Simulation summary

Compound & Space group & System & Method & Result \\
\hline
AgSnAs & C2 & using the AuSnAs cell parameters & SCAN & computed band gap 0.0 eV \\
CdAsP & C2 & - & HSE & density of states within about 0.2 eV of the Fermi level 0.243 states/eV per atom \\
Ba3Sr2V5O14 & P1 & - & PBE+U & magnetic moment 0.3 μB per atom \\
Ir$_{5}$NiSi$_{6}$ & C2/m & - & MACE-MPA-0 (machine-learned potential) & volume 14 Å³ per atom \\